Simulation summary

Q: What does optB86b-vdW on r2SCAN geometries give for dissolved Bi in Ti5Si3 (P63/mcm) (rich limits set by the pure elements or spontaneous vacancies, ignoring other compounds) (remark: the same calculation in r2SCAN missed its lab check)?
A: The Q (V_Ti mechanism, equilibrium, Ti-rich, from the most stable site) is 7.98 eV and the Si-rich equilibrium activation enthalpy of diffusion via V_Ti, with its most stable site as the zero of energy is 3.60 eV.